{"compound": "amorphous In-Ga-Zn-O (In:Ga:Zn = 1:4:1)", "system": "O atom (bonded to 2 Ga and 1 Zn; to 1 In and 2 Ga without the defect; 3.99 Å from the defect) at an O vacancy (charge 0; the missing O was bonded to 1 In and 2 Ga; nearest metals In at 1.2 Å, Ga at 1.6 Å, Ga at 3.2 Å, Ga at 3.3 Å and Ga at 3.4 Å)", "method": "r2SCAN", "remark": "not checked against measurements; a learned potential made the glass; includes a lasting rearrangement of the glass; with the core hole its sign may differ", "initial-state O 1s binding-energy shift (relative to its element's mean in the defect-free film) [eV]": -0.68, "initial-state O 1s binding-energy shift (relative to the same atom without the defect) [eV]": -0.34}